Calculated properties

VPt5Ge in P4/mmm, tetragonal
functional: DFT (r2SCAN)
volume: 16 Å³/atom

YRh2Sb in P21/m
functional: DFT (r2SCAN)
reflectance (450 nm): 44 %
reflectance (550 nm): 46 %
reflectance (633 nm): 47 %
reflectance (650 nm): 47 %

Lu5Sn3O in P6_3/mcm, hexagonal
functional: DFT (r2SCAN)
mean interband ε2 from 800 to 2500 nm: 23

GdY2Mg3Ru2Pt in Amm2, orthorhombic
functional: DFT (r2SCAN)
mean Bader charge (Gd): 1.31 e
mean Bader charge (Y): 1.54 e
mean Bader charge (Mg): 1.44 e
mean Bader charge (Ru): -2.76 e
mean Bader charge (Pt): -3.18 e